First-principles data

When Zr on Al's site next to interstitial N in wurtzite AlN [P63mc] (charge +1, spin 1/2, about C1 symmetry, nucleus: N with 4 Al at 1.86 to 1.91 Å, 2.79 Å from the atom with the most spin) is calculated with r2SCAN on HSE06 geometries (remark: in a test radical the isotropic part was over 25% off the all-electron value), the isotropic part of the nitrogen-14 hyperfine tensor is 7.41 MHz and the ¹⁴N anisotropic hyperfine constant b (A∥ = a + 2b) is 1.97 MHz.
We ran PBEsol on HSE06 geometries on the nitrogen–magnesium complex (N_B–Mg_B) in h-BN (at the measured lattice, charge 0, spin 1/2, about C1 symmetry, nucleus: N with 1 N at 1.39 Å and 2 B at 1.45 to 1.47 Å, 1.39 Å from the atom with the most spin) and found that its isotropic part of the nitrogen-14 hyperfine tensor is 1.97 MHz, its ¹⁴N anisotropic hyperfine constant b (A∥ = a + 2b) is 3.73 MHz, its CQ(¹⁴N) is 4.68 MHz and its net spin within the atom's Voronoi cell is 0.068 electrons.
When Zn on Ga's site next to Zn on Ga's site in wurtzite GaN [P63mc] (charge -1, spin 1/2, about Cs symmetry, nucleus: N with 2 Ga at 1.92 to 1.93 Å and 2 Zn at 2.06 to 2.07 Å, with the most spin) is calculated with HSE06, the isotropic part of the nitrogen-14 hyperfine tensor is 19.1 MHz, the ¹⁴N anisotropic hyperfine constant b (A∥ = a + 2b) is 27.5 MHz, the CQ(¹⁴N) is 4.11 MHz, the electric field gradient asymmetry parameter is 0.26, the net spin within the atom's Voronoi cell is 0.574 electrons and the s contribution to the site's PAW-sphere spin magnetisation is 0.014 electrons.